Q: What does r2SCAN give for tetragonal ScCo2B2C [No. 139]?
A: The width of the hyperbolic region is 0.00 eV and the average interband ε₂ between 800 and 2500 nm is 36.

Task: estimate the r2SCAN+rVV10 result for monoclinic Y5As4Te [No. 12].
Answer: width of the hyperbolic region 0.00 eV and average interband ε₂ between 800 and 2500 nm 0.68

Task: estimate the r2SCAN result for Mg4In7Ga [P-1].
Answer: width of the hyperbolic region 0.00 eV and average interband ε₂ between 800 and 2500 nm 99

Q: What does r2SCAN give for hexagonal AuHf4N2S [No. 187]?
A: The width of the hyperbolic region is 0.00 eV and the average interband ε₂ between 800 and 2500 nm is 42.

Task: estimate the r2SCAN result for Mg3Zn2Ga [Cmmm].
Answer: width of the hyperbolic region 0.00 eV and average interband ε₂ between 800 and 2500 nm 50

Q: What does r2SCAN give for hexagonal BaRhAl9 [No. 194]?
A: The width of the hyperbolic region is 0.00 eV and the average interband ε₂ between 800 and 2500 nm is 49.

Q: What does r2SCAN give for SrIrGeSi2 [I4mm]?
A: The width of the hyperbolic region is 0.00 eV and the average interband ε₂ between 800 and 2500 nm is 43.

Q: What does r2SCAN give for orthorhombic CaZn2In [No. 51]?
A: The width of the hyperbolic region is 0.00 eV and the average interband ε₂ between 800 and 2500 nm is 35.

Task: estimate the r2SCAN+rVV10 result for monoclinic BaRh2Bi2 [No. 11].
Answer: width of the hyperbolic region 0.00 eV and average interband ε₂ between 800 and 2500 nm 36

Q: What does r2SCAN give for monoclinic Ti4Se5S [No. 12]?
A: The width of the hyperbolic region is 0.18 eV and the average interband ε₂ between 800 and 2500 nm is 24.

Task: estimate the r2SCAN result for Ca4Au3Ga [Pmm2].
Answer: width of the hyperbolic region 0.00 eV and average interband ε₂ between 800 and 2500 nm 33

Q: What does r2SCAN give for tetragonal Hf4ZrCu [No. 123]?
A: The width of the hyperbolic region is 0.00 eV and the average interband ε₂ between 800 and 2500 nm is 46.

Q: What does r2SCAN give for hexagonal CaAuAl [No. 189]?
A: The width of the hyperbolic region is 0.00 eV and the average interband ε₂ between 800 and 2500 nm is 37.

Q: What does r2SCAN give for monoclinic Sc6NS5 [No. 12]?
A: The width of the hyperbolic region is 0.00 eV and the average interband ε₂ between 800 and 2500 nm is 23.

Q: What does r2SCAN give for orthorhombic Sr3Ag4In4 [No. 71]?
A: The width of the hyperbolic region is 0.00 eV and the average interband ε₂ between 800 and 2500 nm is 35.

Q: What does r2SCAN give for hexagonal YCd2 [No. 191]?
A: The width of the hyperbolic region is 0.00 eV and the average interband ε₂ between 800 and 2500 nm is 20.

Task: estimate the r2SCAN result for orthorhombic La2PdZn3 [No. 25].
Answer: width of the hyperbolic region 0.00 eV and average interband ε₂ between 800 and 2500 nm 51

Task: estimate the r2SCAN result for HfZrPd2 [P4/mmm].
Answer: width of the hyperbolic region 0.00 eV and average interband ε₂ between 800 and 2500 nm 27

Task: estimate the r2SCAN result for monoclinic Y2Mg2Pd3 [No. 12].
Answer: width of the hyperbolic region 0.00 eV and average interband ε₂ between 800 and 2500 nm 40

Q: What does r2SCAN give for orthorhombic Ca3Pd3Ga8 [No. 71]?
A: The width of the hyperbolic region is 0.00 eV and the average interband ε₂ between 800 and 2500 nm is 33.

Q: What does r2SCAN give for tetragonal Nb5Rh4Pt [No. 123]?
A: The width of the hyperbolic region is 0.00 eV and the average interband ε₂ between 800 and 2500 nm is 30.

Task: estimate the r2SCAN result for rhombohedral Mg2Ir3Ga2 [No. 166].
Answer: width of the hyperbolic region 0.00 eV and average interband ε₂ between 800 and 2500 nm 40

Q: What does r2SCAN give for hexagonal La2Ni3Ga6 [No. 189]?
A: The width of the hyperbolic region is 0.00 eV and the average interband ε₂ between 800 and 2500 nm is 52.

Q: What does r2SCAN give for CaZn2Al6 [P4/mmm]?
A: The width of the hyperbolic region is 0.00 eV and the average interband ε₂ between 800 and 2500 nm is 47.

Q: What does r2SCAN give for tetragonal YIrPdSi2 [No. 119]?
A: The width of the hyperbolic region is 0.00 eV and the average interband ε₂ between 800 and 2500 nm is 36.

Task: estimate the r2SCAN result for monoclinic Ni8As2P [No. 12].
Answer: width of the hyperbolic region 0.00 eV and average interband ε₂ between 800 and 2500 nm 40

Q: What does r2SCAN give for Y6Ag5In [Cmmm]?
A: The width of the hyperbolic region is 0.00 eV and the average interband ε₂ between 800 and 2500 nm is 30.

Q: What does r2SCAN give for orthorhombic Sr2Pd4Sb3 [No. 64]?
A: The width of the hyperbolic region is 0.00 eV and the average interband ε₂ between 800 and 2500 nm is 35.

Q: What does r2SCAN give for hexagonal ScNi3Zn2 [No. 191]?
A: The width of the hyperbolic region is 0.00 eV and the average interband ε₂ between 800 and 2500 nm is 41.

Q: What does r2SCAN give for orthorhombic SmPdAl [No. 62]?
A: The width of the hyperbolic region is 0.00 eV and the average interband ε₂ between 800 and 2500 nm is 39.

Q: What does r2SCAN give for tetragonal LaAg4Zn2 [No. 139]?
A: The width of the hyperbolic region is 0.00 eV and the average interband ε₂ between 800 and 2500 nm is 36.

Q: What does r2SCAN give for tetragonal Ti2NbAu [No. 123]?
A: The width of the hyperbolic region is 0.00 eV and the average interband ε₂ between 800 and 2500 nm is 53.